Calculated properties

Task: estimate the r2SCAN on HSE06 geometries result for La incorporated on the Hf sublattice (LaHf) in polar orthorhombic HfO2 (space group Pca21) (charge +1, spin 1, about C1 symmetry, nucleus: Hf with 7 O at 2.02 to 2.23 Å, 2.19 Å from the atom with the most spin) (remark: a lower, rearranged state exists; the defect's images may have set the spin's place; the electron may be partly the host's own; the isotropic part lacks core polarization).
Answer: A_iso(¹⁷⁷Hf) -10.8 MHz and ¹⁷⁷Hf anisotropic hyperfine parameter b (A∥ = a + 2b) -0.33 MHz